Simulation summary

According to r2SCAN+SOC, a neutral Al vacancy in TaCu2Al (P4mm) (32-atom cell, from the pure elements) has an E_f of 2.9 eV.
According to r2SCAN+rVV10, neutral V_Se (site 2 of 6) in Hf2Se3Te (Cm) (36-atom cell, μ_i = μ_i(pure element)) (remark: doubtful: it includes the strain energy of another functional's geometry) has an E_f of 4.0 eV.
According to GGA-PBEsol, neutral V_Cu (12-fold site) in Ag2Cu (P-3m1) (supercell of 36 atoms, under copper-rich conditions) has an E_f of 1.0 eV.
At the r²SCAN level, neutral Hf_Te (next to 1 Hf and 2 Zr) in a sheet of HfZrS2Te2 (36-atom cell, μ_i = μ_i(pure element)) shows an E_f of 4.5 eV.
According to DFT-LDA, neutral V_S (site 1 of 4) in Zn7S4Se3 (Cm) (28-atom cell, μ_i = μ_i(pure element)) (remark: doubtful: it includes the strain energy of another functional's geometry) has an E_f of 4.3 eV.
According to MACE-MPA-0 (machine-learned potential), neutral V_O (site 5 of 5) in Mg2AsPO7 (Cm) (55-atom cell, μ_i = μ_i(pure element)) has an E_f of 2.4 eV.
At the BLYP level, a neutral Au interstitial in CaPd4Au8 (C2/m) (26-atom cell, from the pure elements) (remark: doubtful: it includes the strain energy of another functional's geometry) shows an E_f of 2.9 eV.
According to PET-MAD-S 1.6 (machine-learned potential), a neutral Zn vacancy (site 2 of 3) in Sr2Zn4InAl3 (P-4m2) (30-atom cell, from the pure elements) has an E_f of 1.2 eV.
At the r2SCAN+rVV10 level, neutral V_Te (site 2 of 4) in TiMo3Te8 (Cm) (24-atom cell, μ_i = μ_i(pure element)) shows an E_f of 3.2 eV.
According to optB88-vdW, a neutral Nb-on-Ir antisite in TaNb5Ir2 (P-4m2) (32-atom cell, from the pure elements) (remark: doubtful: it includes the strain energy of another functional's geometry) has an E_f of 2.0 eV.
At the HSE level, neutral V_Ag (site 6 of 6) in Ag11CuSn3Sb (Pmm2) (32-atom cell, μ_i = μ_i(pure element)) (remark: doubtful: it includes the strain energy of another functional's geometry) shows an E_f of 0.5 eV.
At the PET-OMat-S (machine-learned potential) level, neutral V_Mg (next to 1 Ga, 10 Mg and 1 Sn) in Mg14GaSn (P-6m2) (32-atom cell, μ_i = μ_i(pure element)) shows an E_f of 0.7 eV.
According to r2SCAN+D4, neutral V_Te (site 1 of 8) in Cd3Zn5Te8 (R3m) (48-atom cell, μ_i = μ_i(pure element)) (remark: doubtful: it includes the strain energy of another functional's geometry) has an E_f of 3.4 eV.
At the r²SCAN level, a neutral Sr vacancy (4-fold site) in Sr4ZnIn (P4/mmm) (24-atom cell, from the pure elements) (remark: doubtful: a label or description may not fit the structure that was computed) shows an E_f of 1.5 eV.
At the SevenNet-0 (machine-learned potential) level, neutral V_Ti in TiSi2NbC4 (P3m1) (32-atom cell, μ_i = μ_i(pure element)) shows an E_f of 7.0 eV.
At the GGA-PBEsol level, a neutral Cu interstitial in Ga3P2As (Cc) (36-atom cell, from the pure elements) shows an E_f of 2.0 eV.